Crystal  Case  Method  Remark  Result
GaN (wurtzite), Cr content 4.17% of cation sites  stress-free, one Ga₄₆Cr₂N₄₈ SQS, homogeneous ferroelectric reversal along the path through the layered-hexagonal nonpolar reference  HSE06 on r2SCAN+rVV10 geometries  -  computed bandgap energy (at the transition state) 2.5 eV
HfO₂ in the antipolar Pbca structure, dual-substituted on the cation sublattice with 6.25% Ba and 12.5% Ta  cell and ions relaxed to zero stress, single Hf₂₆Ta₄Ba₂O₆₄ SQS cell  DFT-r2SCAN  not checked against measurements  computed bandgap energy (counting any defect levels) 3.3 eV
Pca2₁ ZrO₂ with La on 3.12% and V on 3.12% of the cation sites  unstressed, one Zr₃₀LaVO₆₄ SQS, uniform polarization inversion, polar → tetragonal → reversed polar  HSE06 on r2SCAN+rVV10 geometries  -  computed bandgap energy (at the transition state) 3.6 eV
bilayer of BiTeCl (Cl-Bi-Te from the bottom) on BiTeCl (Te-Bi-Cl from the bottom) in AbC BcA stacking  registry given bottom first, anions in caps  r2SCAN+rVV10  not checked against measurements  computed bandgap energy 2.0 eV
polar orthorhombic (Pca21) HfO2 with Al on 3.12% of the cation sites, Y on 3.12% of the cation sites and compensating vacancies on 1.56% of the O sites  stress-free, one quasi-random Hf30AlYO63 cell  DFT-PBEsol  not checked against measurements  computed bandgap energy (counting any defect levels) 3.8 eV
strontium-doped Hf₀.₅Zr₀.₅O₂ in the polar Pca2_1 phase, Sr on 3.12% of cation sites with compensating V_O on 1.56% of O sites  -1% biaxially strained (001) film, disorder represented by a single Zr₁₆Hf₁₅SrO₆₃ SQS, concerted polarization flip via Pbcm as the oxygens pass between cations from one side of their plane to the other  HSE06 on r2SCAN+rVV10 geometries  -  computed bandgap energy (at the transition state) 5.0 eV
yttrium and tungsten co-doped tetragonal-phase HfO₂ (P42/nmc), at 12.5% and 6.25% of cation sites, respectively  cell and ions relaxed to zero stress, single Hf₂₆Y₄W₂O₆₄ SQS cell  DFT-HSE06  not checked against measurements; the tetragonal cell is distorted, and is tetragonal only on average  computed bandgap energy (counting any defect levels) 4.6 eV
layered hexagonal (held flat) AlN with Mg on 8.33% of the cation sites and Zr on 8.33% of the cation sites  clamped to the wurtzite phase's (0001) plane at +1% biaxial strain, one quasi-random Al40Mg4Zr4N48 cell  DFT (LDA)  the same calculation in HSE06 missed its lab check  computed bandgap energy (counting any defect levels) 1.6 eV
Pca2₁ HfO₂ with La on 3.12% and P on 3.12% of the cation sites  cell relaxed to zero stress, single Hf₃₀LaPO₆₄ SQS, lowest-energy polarization inversion path found with no imposed uniformity, 32 f.u.  HSE06 on r2SCAN+rVV10 geometries  -  computed bandgap energy (at the transition state) 5.5 eV
a (101) superlattice of rutile TiO2 and SiO2  3 and 1 cation planes in turn, stress-free, space group P21/c  DD-PBE0 on r2SCAN+rVV10 geometries  not checked against measurements  computed bandgap energy 3.3 eV
wurtzite Al₀.₇₅Sc₀.₂₅N with 8.33% Mg and 8.33% Hf on the cation sublattice  cell relaxed to zero stress, single Al₂₈Sc₁₂Hf₄Mg₄N₄₈ SQS, lowest-energy polarization inversion path found with no imposed uniformity, 48 f.u.  HSE06 on r2SCAN+rVV10 geometries  -  computed bandgap energy (at the transition state) 2.7 eV
non-polar orthorhombic (Pbcn) HfO2 with N on 3.12% of the anion sites and compensating vacancies on 1.56% of the O sites  coherent with the polar phase's (001) plane at -2% biaxial strain, in its own energetically preferred orientation, Hf₃₂O₆₁N₂ simulation cell  DFT-PBEsol  not checked against measurements  computed bandgap energy (counting any defect levels) 3.4 eV
layered hexagonal AlN alloyed with Ca and Ti (16.7% and 16.7% of the cation sublattice, respectively), flat layers imposed  on a wurtzite-phase (0001) template at 0% epitaxial strain, single quasirandom Al₃₂Ca₈Ti₈N₄₈ supercell  HSE06 on r2SCAN+rVV10 geometries  this method missed its lab check  computed bandgap energy (counting any defect levels) 1.6 eV
Pca2₁ ZrO₂ with La on 6.25% and Nb on 6.25% of the cation sites  (001)-oriented film at -2% epitaxial strain, biaxial, one Zr₂₈La₂Nb₂O₆₄ special quasirandom structure, uniform switching through the t-phase  HSE06 on r2SCAN+rVV10 geometries  -  computed bandgap energy (at the transition state) 4.8 eV
zinc-blende-type AlN alloyed with Sr and Ge at cation fractions of 8.33% and 8.33%, respectively  cell and ions relaxed to zero stress, single Al₄₀Sr₄Ge₄N₄₈ SQS cell  DFT (LDA)  the same calculation in HSE06 missed its lab check  computed bandgap energy (counting any defect levels) 2.1 eV
non-centrosymmetric orthorhombic ZrO₂ (Pca2_1) with a cation-site Al fraction of 12.5%, a compensating O-site vacancy fraction of 3.12% and dopant clustering on adjacent sites  mechanically free Zr₂₈Al₄O₆₂ cell, single-domain switching, spacer layers turning polar and polar layers nonpolar  HSE06 on r2SCAN+rVV10 geometries  -  computed bandgap energy (at the transition state) 5.1 eV
tetragonal (P42/nmc) HfO₂:Lu with Lu at a cation-site fraction of 6.25% and compensating V_O at an O-site fraction of 1.56%  0% biaxial strain relative to the polar phase's (111) plane, lowest-energy orientation for this phase, one Hf₃₀Lu₂O₆₃ SQS cell  HSE06 on r2SCAN+rVV10 geometries  not checked against measurements  computed bandgap energy (counting any defect levels) 6.0 eV
wurtzite GaN with 25% Mg and 8.33% Mo on the cation sublattice  cell and ions relaxed to zero stress, single Ga₃₂Mg₁₂Mo₄N₄₈ SQS cell  HSE06 on r2SCAN+rVV10 geometries  this method missed its lab check  computed bandgap energy (counting any defect levels) 1.1 eV
PtSe₂ under ZrSSe (S-Zr-Se from the bottom), AbC AcB-stacked bilayer  sites labeled bottom to top, uppercase for anions and lowercase for cations, strained to the same lattice parameter  HSE06 on r2SCAN+rVV10 geometries  not checked against measurements  computed bandgap energy 1.0 eV
carbon-doped polar orthorhombic HfO₂ (space group Pca2_1), C on 3.12% of anion sites, compensating V_O on 3.12% of O sites  variable-cell relaxation to zero stress, Hf₃₂C₂O₆₀ supercell  DFT-PBEsol  not checked against measurements  computed bandgap energy (counting any defect levels) 0.9 eV
Pca2₁ Hf₀.₅Zr₀.₅O₂ with Ge on 3.12% and Ti on 3.12% of the cation sites  cell relaxed to zero stress, single Hf₁₅Zr₁₅GeTiO₆₄ SQS, lowest-energy polarization inversion path found with no imposed uniformity, 32 f.u.  HSE06 on r2SCAN+rVV10 geometries  the saddle is unconfirmed  computed bandgap energy (at the transition state) 5.0 eV
(111) superlattice composed of the perovskites BaTiO₃ and BaZrO₃  2 + 2 cation layers per period, relaxed at zero stress, P1  DFT-PBEsol  not checked against measurements  computed bandgap energy 2.3 eV
PtSSe(Se-Pt-S)/PtS₂ in AbC BcA stacking, PtSSe on top and its atoms listed from the bottom  sites labeled bottom to top, uppercase for anions and lowercase for cations, strained to the same lattice parameter  HSE06 on r2SCAN+rVV10 geometries  not checked against measurements  computed bandgap energy 1.7 eV
antipolar orthorhombic (Pbca) HfO2 with Ba on 6.25% of the cation sites and compensating vacancies on 3.12% of the O sites  clamped to the polar phase's (111) plane at 0% biaxial strain, in its own lowest orientation, one quasi-random Hf30Ba2O62 cell  r2SCAN+rVV10  not checked against measurements  computed bandgap energy (counting any defect levels) 4.6 eV
antipolar orthorhombic (Pbca) HfO₂ doped with 12.5 cat.% La, charge-compensated by oxygen vacancies on 3.12% of the O sites  +2% biaxial strain relative to the polar phase's (001) plane, lowest-energy orientation for this phase, one Hf₂₈La₄O₆₂ SQS cell  HSE06 on r2SCAN+rVV10 geometries  not checked against measurements  computed bandgap energy (counting any defect levels) 5.4 eV
Ruddlesden-Popper Sr₅Ti₄O₁₃ supercell (2 f.u.) in which Zr replaces 2 of the Ti atoms  lowest arrangement found, stress-free, space group Cc  DFT (LDA)  not checked against measurements  computed bandgap energy 1.8 eV
gadolinium-doped ZrO₂ in the polar Pca2_1 phase, Gd on 12.5% of cation sites with compensating V_O on 3.12% of O sites  +2% biaxial strain relative to the polar phase's (111) plane, lowest-energy orientation for this phase, one Zr₂₈Gd₄O₆₂ SQS cell  HSE06 on r2SCAN+rVV10 geometries  not checked against measurements; the best-oriented polar phase is strongly distorted; 4f levels left out  computed bandgap energy (counting any defect levels) 5.1 eV
Hf₀.₅Zr₀.₅O₂ in the antipolar Pbca structure, dual-substituted on the cation sublattice with 3.12% Mg and 3.12% W  cell and ions relaxed to zero stress, single Hf₁₅Zr₁₅MgWO₆₄ SQS cell  HSE06 on r2SCAN+rVV10 geometries  not checked against measurements  computed bandgap energy (counting any defect levels) 3.9 eV
a bilayer of ZrSSe (Se-Zr-S from the bottom) on ZrS2 in AbC BaC stacking  sites lettered from the bottom, anions in capitals, strained to a common lattice  rev-vdW-DF2 with spin-orbit coupling  not checked against measurements  computed bandgap energy 0.3 eV
antipolar orthorhombic (Pbca) HfO₂ doped with 6.25 cat.% Y, charge-compensated by oxygen vacancies on 1.56% of the O sites  +1% biaxial strain relative to the polar phase's (111) plane, lowest-energy orientation for this phase, one Hf₃₀Y₂O₆₃ SQS cell  DFT-PBEsol  not checked against measurements  computed bandgap energy (counting any defect levels) 4.0 eV
rock salt GaN with Zn on 6.25% of the cation sites and W on 2.08% of the cation sites  stress-free, one quasi-random Ga44Zn3WN48 cell  DFT-PBEsol  the same calculation in HSE06 missed its lab check  computed bandgap energy (counting any defect levels) 0.5 eV
layered hexagonal GaN alloyed with Mg and Si (8.33% and 8.33% of the cation sublattice, respectively), flat layers imposed  on a wurtzite-phase (0001) template at -2% epitaxial strain, single quasirandom Ga₄₀Mg₄Si₄N₄₈ supercell  DFT-PBEsol  the same calculation in HSE06 missed its lab check  computed bandgap energy (counting any defect levels) 1.8 eV